With HSE06 hybrid DFT, we obtain for TmBN2 [R-3m, #166] (remark: 4f levels left out) a calculated bandgap of 4.03 eV.